With ωB97X-D3(BJ), we obtain for gaseous benzotriazole a shortest N-N bond length of 1.278 Å and a longest N-N bond length of 1.349 Å.